Computed values

| compound | space group | case | functional | remark | result | experiment |
|---|---|---|---|---|---|---|
| silver fluoride | P6₃/mmc | +1.2% biaxial strain parallel to (0001) | DFT (r2SCAN) | - | strain normal to the (0001) plane -1.288 % | - |
| InHg₂AgSe₂S₂ | Cm | - | PBEsol+D3(BJ) | doubtful: it includes the strain energy of another functional's geometry | energy of mixing from AgHg2InS4 and AgHg2InSe4 in the Cm structure 9.360 meV/atom | - |
| GaAlN2 | P4/mmm | +1.5% uniaxial strain along [100] | DFT (PBEsol) | - | volume 9.0 Å³ per atom | - |
| Hf₃S₂Se₂Te₂ | C2/m | - | rVV10 | - | formation energy -1.22 eV per atom | - |
| BaSrCu4 | P6/mmm | - | WC | doubtful: it includes the strain energy of another functional's geometry | formation energy 0.00 eV per atom | - |
| HfMo5 | P4/mmm | - | PET-MAD-S 1.6 (machine-learned potential) | - | volume 16.5 Å³ per atom | - |
| Y₄N₃ | I4/mmm | - | vdW-DF2 | - | theoretical band gap 0.00 eV | - |
| SnAlMo₃Nb₃ | R3 | - | OFR2 | - | volume 16.6 Å³ per atom | - |
| barium aluminate | I4₁/a | - | DFT (r2SCAN) | - | density 4.596 g/cm³; mean distance to the nearest neighbour 1.918 Å; lattice constant a 6.277 Å; lattice constant c 9.363 Å; mean distance from the Al site to its 4 nearest neighbours 1.832 Å | BaAl2O4 (P63): density = 3.99 g/cm³ |
| K2AgAuTe2 | P-6m2 | - | DFT-LDA | doubtful: it includes the strain energy of another functional's geometry | formation energy -0.62 eV per atom | - |
| PtSrP | P6₃/mmc | - | HISS+SOC | - | density of states within about 0.2 eV of the Fermi level 0.343 states/eV per atom | - |
| BaCaIrAgN | Imma | +1% biaxial strain in the (001) plane | PET-OMat-S (machine-learned potential) | without LO-TO splitting | highest zone-center phonon 763 cm⁻¹ | - |